PW6B95-D3(BJ)//ωB97X-D3(BJ) gives the product complex of the gas-phase silylation Al(C2H5)3 + Si2H6 → Al(C2H5)2(SiH3) + SiH3CH2CH3 (singlet) (remark: not checked against measurements) an enthalpy at 298 K relative to the separated reactants of -44.1 kJ/mol.

PBE0-D3(BJ)//ωB97X-D3(BJ) (ωB97X-V for some structures) gives an intermediate of the gas-phase reaction WCl5 + Si(NH2)4 → W(NHSi(NH2)3)Cl4 + HCl (doublet, whose only reacting bonds are the old H-N and the new W-N; second reactant: a molecular model of an amino group; surface modeled: silicon nitride) (remark: not checked against measurements; strong spin-orbit coupling is left out) an enthalpy at 298 K relative to the separated reactants of -49.5 kJ/mol.